Q: What does PBEsol give for a supported 3-atom Pd cluster on hydroxylated m-HfO2(-111) bearing 2.3 terminal and 2.3 bridging OH groups per square nanometre (lowest form found, unreacted with the surface) (remark: the same calculation in r2SCAN+rVV10 missed its lab check)?
A: The binding energy per atom against isolated adatoms (positive if bound) is -0.21 eV, the energy to detach one atom as an isolated adatom is -0.25 eV, the energy per atom relative to the bulk metal is 1.98 eV and the binding energy per atom against free atoms (positive if bound) is 2.47 eV.

Task: estimate the r2SCAN+rVV10 result for a 5-atom Cu cluster on bare Ge(100), with buckled dimers (p(2×2)) (lowest form found, unreacted with the surface) (remark: this method missed its lab check; an atom lies within the surface; may include a change of the surface itself; includes the cost of raising sunken adatoms to the surface; rests on an intact structure that is metastable against reacting with the surface).
Answer: binding energy per atom against isolated adatoms (positive if bound) -0.05 eV